Calculations on perovskite SrTiO3 with 1 Ca for Sr in 8 formula units (stress-free, space group P1) with r2SCAN+rVV10 (remark: not checked against measurements) yield an oxygen character of the valence-band-edge states of 0.98 and a proportion of the conduction band edge derived from titanium states of 0.93.

With r2SCAN+rVV10, we obtain for a SrTiO3–BaTiO3 perovskite superlattice with (001) orientation (2 and 2 cation planes in turn, stress-free, space group Cm) (remark: not checked against measurements) an oxygen character of the valence-band-edge states of 0.99, a proportion of the conduction band edge derived from titanium states of 0.92 and a proportion of the conduction band edge derived from oxygen states of 0.06.

Calculations on TiO2 with a rutile-type crystal structure (P42/mnm phase, (110) film, biaxial strain of 0%) with r2SCAN+rVV10 (remark: not checked against measurements) yield an oxygen character of the valence-band-edge states of 0.97 and a proportion of the conduction band edge derived from titanium states of 0.96.

With r2SCAN+rVV10, we obtain for ZnO (halite structure) (stress-free, space group Fm-3m) (remark: not checked against measurements) an oxygen character of the valence-band-edge states of 0.68, a zinc character of the valence-band-edge states of 0.32, a proportion of the conduction band edge derived from zinc states of 0.63 and a proportion of the conduction band edge derived from oxygen states of 0.37.

Calculations on rutile TiO2 with 1 Be for Ti and 2 interstitial H in 8 formula units (lowest arrangement found, stress-free, space group P1) with r2SCAN+rVV10 (remark: not checked against measurements; the rutile cell is partly reconstructed) yield an oxygen character of the valence-band-edge states of 0.97, a proportion of the conduction band edge derived from titanium states of 0.92 and a proportion of the conduction band edge derived from oxygen states of 0.08.

With r2SCAN+rVV10, we obtain for Si-alloyed CaTiO3 perovskite with 1 Si on the Ti sublattice per 8 formula units (sp. gr. P-1, zero applied stress) (remark: not checked against measurements) an oxygen character of the valence-band-edge states of 0.95, a proportion of the conduction band edge derived from titanium states of 0.94 and a proportion of the conduction band edge derived from oxygen states of 0.05.

Calculations on perovskite SrTiO3 with 1 substitutional Ga_Ti and 1 interstitial H in 8 formula units (most stable of the arrangements considered, mechanically free, symmetry Pm) with r2SCAN+rVV10 (remark: not checked against measurements; its symmetry isn't settled) yield an oxygen character of the valence-band-edge states of 0.98 and a proportion of the conduction band edge derived from titanium states of 0.94.

Calculations on a rutile TiO2 supercell (8 formula units) with 1 Si substituting for Ti ((101) epi layer, fully strained to MoO2, sp. gr. P1) with r2SCAN+rVV10 (remark: not checked against measurements) yield an oxygen character of the valence-band-edge states of 0.95, a titanium character of the valence-band-edge states of 0.05, a proportion of the conduction band edge derived from titanium states of 0.95 and a proportion of the conduction band edge derived from oxygen states of 0.05.

With r2SCAN+rVV10, we obtain for rutile-type TiO2 with 2 Al and 2 Sb substituted on the Ti sublattice per 8-formula-unit cell (lowest arrangement found, stress-free, space group Cmmm) (remark: not checked against measurements) an oxygen character of the valence-band-edge states of 0.99, a proportion of the conduction band edge derived from titanium states of 0.75, a proportion of the conduction band edge derived from oxygen states of 0.13 and a proportion of the conduction band edge derived from antimony states of 0.10.

Calculations on SrTiO3 with the perovskite structure ((001) thin film commensurately strained to CaRuO3, film space group I4cm) with r2SCAN+rVV10 (remark: not checked against measurements) yield an oxygen character of the valence-band-edge states of 0.97 and a proportion of the conduction band edge derived from titanium states of 0.95.

Calculations on a SrTiO3–SrHfO3 perovskite superlattice with (111) orientation (periodic 3/1 stack of cation planes, vanishing stress tensor, sp. gr. P-1) with r2SCAN+rVV10 (remark: not checked against measurements) yield an oxygen character of the valence-band-edge states of 0.97, a proportion of the conduction band edge derived from titanium states of 0.87 and a proportion of the conduction band edge derived from hafnium states of 0.05.

With r2SCAN+rVV10, we obtain for rutile TiO2 with 2 Al for Ti and 1 O vacancy in 16 formula units (lowest arrangement found, (001) film at -2% biaxial strain, space group Fmm2) (remark: not checked against measurements; the rutile cell can't hold a distortion that may lower it) an oxygen character of the valence-band-edge states of 0.99 and a proportion of the conduction band edge derived from titanium states of 0.96.

Calculations on an anatase cell of 12 TiO2 units in which barium replaces 1 of the titanium atoms and 1 oxygen atom is missing (relaxed to zero stress, lowest-energy configuration sampled, SG P1) with r2SCAN+rVV10 (remark: not checked against measurements; the anatase cell is partly reconstructed) yield an oxygen character of the valence-band-edge states of 0.94, a titanium character of the valence-band-edge states of 0.06, a proportion of the conduction band edge derived from titanium states of 0.93 and a proportion of the conduction band edge derived from oxygen states of 0.07.

Calculations on BaSnO3 with the perovskite structure (stress-free, space group Pm-3m) with r2SCAN+rVV10 (remark: not checked against measurements) yield an oxygen character of the valence-band-edge states of 0.99, a proportion of the conduction band edge derived from tin states of 0.70 and a proportion of the conduction band edge derived from oxygen states of 0.29.

With r2SCAN+rVV10, we obtain for Mg-substituted rutile TiO2 with interstitial hydrogen (16-f.u. supercell, 1 Mg_Ti, 2 H_i) (most stable ordering identified (P-1), optimized at zero stress) (remark: not checked against measurements; the rutile cell can't hold a distortion that may lower it) an oxygen character of the valence-band-edge states of 0.97, a proportion of the conduction band edge derived from titanium states of 0.95 and a proportion of the conduction band edge derived from oxygen states of 0.05.

Calculations on RP-phase Sr3Ti2O7 with 4 Pb_Sr per 2 f.u. (most stable ordering identified (C2/m), optimized at zero stress) with r2SCAN+rVV10 (remark: not checked against measurements; functionals give different space groups) yield an oxygen character of the valence-band-edge states of 0.76, a lead character of the valence-band-edge states of 0.22, a proportion of the conduction band edge derived from titanium states of 0.92 and a proportion of the conduction band edge derived from oxygen states of 0.06.